DFT results

Sc₆Ca₂S₉ (P3̄1m), (21̄1̄2) slab by r²SCAN+rVV10 → work function 2.98 eV
Ru₂TiSc (Fm3̄m), (211) slab by GGA-PBEsol → work function 3.82 eV
PtNiFe (P3₁12), (21̄1̄1) slab by r²SCAN → work function 4.99 eV
PdYSi₂ (Cmcm), (021) slab by r²SCAN+rVV10 → work function 3.28 eV
Tc2IrN (P-6m2), (0001) surface by r²SCAN → work function 5.78 eV
CaZn9Si2 (I41/amd), (101) surface by r²SCAN → work function 4.51 eV
W₃Ta₂Si₁₀ (I4/mmm), (103) slab by r²SCAN → work function 4.94 eV
FeMn₅As₄ (C2/m), (311̄) slab by r²SCAN → work function 4.91 eV